crystal, case, method, shortest Pt-Pt bond length in the cluster [Å], minimum distance to surface Se atoms [Å], net Bader charge of the cluster [e], net spin magnetization of the cluster by Hirshfeld partitioning [Bohr magnetons], adhesion energy relative to the free cluster frozen in its supported geometry (positive = bound) [eV]
Pt_4 cluster on a 1T-PtSe2 monolayer, most stable 3D or vertical isomer, r2SCAN+rVV10, 2.52, 2.30, -0.21, 1.7, 5.34